formula & space group & functional & result \\
\hline
dolomite-type BaTiB2O6 & - & r2SCAN+rVV10 & electron density-of-states effective mass 4.97 m_0; smallest principal value of the conduction-band effective mass tensor 1.67 m_0; interband spacing to the next-higher band at the electron band edge 0.31 eV; hole DOS mass 3.74 m_0; m_h* along the lightest direction 1.60 m_0; separation ΔE between the top valence band and the next lower band at the hole band edge 0.38 eV \\
ZnIn2O2Cl4 & C2/m & DFT (r2SCAN) & electron density-of-states effective mass 0.42 m_0; smallest principal value of the conduction-band effective mass tensor 0.36 m_0; electron effective mass in the heaviest direction 0.49 m_0; interband spacing to the next-higher band at the electron band edge 1.89 eV; hole DOS mass 3.63 m_0; m_h* along the lightest direction 0.88 m_0 \\
tetragonal BiOI & P4/nmm & DFT (r2SCAN) & electron density-of-states effective mass 0.79 m_0; smallest principal value of the conduction-band effective mass tensor 0.21 m_0; electron effective mass in the heaviest direction 15.14 m_0; interband spacing to the next-higher band at the electron band edge 0.76 eV; hole DOS mass 3.70 m_0; m_h* along the lightest direction 0.54 m_0 \\
tetragonal BiOCl & - & r2SCAN+D4 & electron density-of-states effective mass 0.38 m_0; smallest vertical gap to the next band up among states near the conduction band edge 0.45 eV; smallest principal value of the conduction-band effective mass tensor 0.31 m_0; electron effective mass in the heaviest direction 0.63 m_0; interband spacing to the next-higher band at the electron band edge 0.46 eV; hole DOS mass 3.93 m_0 \\
PbPo(BO3)2 & R-3 & r2SCAN+rVV10 & electron density-of-states effective mass 1.95 m_0; smallest principal value of the conduction-band effective mass tensor 0.76 m_0; electron effective mass in the heaviest direction 1.41 m_0; interband spacing to the next-higher band at the electron band edge 0.80 eV; hole DOS mass 0.84 m_0; m_h* along the lightest direction 0.60 m_0 \\
AlTlF6 & P4_2/m & r2SCAN+rVV10 & electron density-of-states effective mass 0.47 m_0; smallest principal value of the conduction-band effective mass tensor 0.44 m_0; electron effective mass in the heaviest direction 0.51 m_0; interband spacing to the next-higher band at the electron band edge 1.86 eV; hole DOS mass 6.36 m_0; m_h* along the lightest direction 1.37 m_0 \\
AlGa7Be3I16 & P1 & r2SCAN+rVV10 & electron density-of-states effective mass 0.76 m_0; smallest principal value of the conduction-band effective mass tensor 0.41 m_0; electron effective mass in the heaviest direction 1.29 m_0; interband spacing to the next-higher band at the electron band edge 0.06 eV; hole DOS mass 1.66 m_0; m_h* along the lightest direction 0.80 m_0 \\
InGaB2O6 & R-3 & r2SCAN+rVV10 & electron density-of-states effective mass 0.51 m_0; smallest principal value of the conduction-band effective mass tensor 0.43 m_0; electron effective mass in the heaviest direction 0.77 m_0; interband spacing to the next-higher band at the electron band edge 2.96 eV; hole DOS mass 12.23 m_0; m_h* along the lightest direction 1.54 m_0 \\
Ga2SnO4Cl2 & C2/m & r2SCAN+rVV10 & electron density-of-states effective mass 0.42 m_0; smallest principal value of the conduction-band effective mass tensor 0.31 m_0; electron effective mass in the heaviest direction 0.71 m_0; interband spacing to the next-higher band at the electron band edge 2.46 eV; hole DOS mass 4.66 m_0; m_h* along the lightest direction 0.41 m_0 \\
PbK2F6 & P-3m1 & r2SCAN+rVV10 & electron density-of-states effective mass 0.93 m_0; smallest principal value of the conduction-band effective mass tensor 0.85 m_0; electron effective mass in the heaviest direction 1.26 m_0; interband spacing to the next-higher band at the electron band edge 5.00 eV; hole DOS mass 18.41 m_0; m_h* along the lightest direction 4.55 m_0 \\
vacancy-ordered double perovskite ZrTl2Cl6 & Fm-3m & r2SCAN+rVV10 & electron density-of-states effective mass 4.75 m_0; smallest principal value of the conduction-band effective mass tensor 2.18 m_0; electron effective mass in the heaviest direction 2.18 m_0; interband spacing to the next-higher band at the electron band edge 0.00 eV; hole DOS mass 8.75 m_0; m_h* along the lightest direction 1.60 m_0 \\
SbO5As & Pnma & r2SCAN+rVV10 & electron density-of-states effective mass 0.34 m_0; smallest principal value of the conduction-band effective mass tensor 0.30 m_0; electron effective mass in the heaviest direction 0.41 m_0; interband spacing to the next-higher band at the electron band edge 2.11 eV; hole DOS mass 6.59 m_0; m_h* along the lightest direction 2.07 m_0 \\
W2ThO8 & I4/m & DFT (r2SCAN) & electron density-of-states effective mass 1.85 m_0; smallest principal value of the conduction-band effective mass tensor 1.23 m_0; electron effective mass in the heaviest direction 1.99 m_0; interband spacing to the next-higher band at the electron band edge 0.04 eV; hole DOS mass 8.61 m_0; m_h* along the lightest direction 4.82 m_0 \\
ScTlF6 & R-3 & r2SCAN+rVV10 & electron density-of-states effective mass 0.87 m_0; smallest principal value of the conduction-band effective mass tensor 0.85 m_0; electron effective mass in the heaviest direction 0.94 m_0; interband spacing to the next-higher band at the electron band edge 3.14 eV; hole DOS mass 16.04 m_0; m_h* along the lightest direction 7.44 m_0 \\
CdCa2Br6 & R-3 & DFT (r2SCAN) & electron density-of-states effective mass 0.58 m_0; smallest principal value of the conduction-band effective mass tensor 0.57 m_0; electron effective mass in the heaviest direction 0.77 m_0; interband spacing to the next-higher band at the electron band edge 2.16 eV; hole DOS mass 2.61 m_0; m_h* along the lightest direction 0.75 m_0 \\
ThBi2O4Cl2 & I4/mmm & r2SCAN+D4 & electron density-of-states effective mass 0.64 m_0; smallest vertical gap to the next band up among states near the conduction band edge 0.52 eV; smallest principal value of the conduction-band effective mass tensor 0.33 m_0; electron effective mass in the heaviest direction 4.19 m_0; interband spacing to the next-higher band at the electron band edge 0.71 eV; hole DOS mass 2.82 m_0 \\